Calculated properties

When S at the (21-31) twin boundary in hcp Ru (most stable site, one solute atom per 0.93 nm²) is calculated with r2SCAN, the minimum S-Ru distance from the solute is 2.20 angstrom, the net Bader charge of the S solute is -0.56 e and the S solute Voronoi volume is 11.7 Å3.